GGA-PBEsol predicts that a single Rh adatom on the Pd(100) surface has a shortest adatom–Pd bond length at the saddle point of the hop with the lowest activation energy of 2.38 angstrom, an elevation above the unadsorbed surface's outermost atom at the activated state of the easiest hop of 1.72 angstrom, a net atomic charge from Bader analysis at the saddle of the easiest hop of 0.11 e and an unsigned Hirshfeld spin moment of the adatom in the transition state for the easiest hop of 1.18 μ_B.